We ran rev-vdW-DF2//r2SCAN+rVV10 on the reaction [C5H9O2]* + HfCp(NMe2)3 → NMe2* + [C5H9O2]Hf(C5H5)(NMe2)2 (HfCp(NMe2)3 = (cyclopentadienyl)tris(dimethylamido)hafnium) at a full inhibitor layer of pivalic acid (bound by tBuCOOH + OH* → C5H9O2* + H2O; 2.8 per nm²), less one molecule per cell, on amorphous SiO₂ with 4.1 OH/nm² (surface cell area 1.45 nm²) (remark: not checked against measurements; from a constrained structure, not a true saddle; one patch of a glass that a learned potential made; the slab has a lower form) and found that its apparent barrier (transition state vs. separated reactants) is 1.03 eV and its barrier height measured from the adsorbed state is 1.95 eV.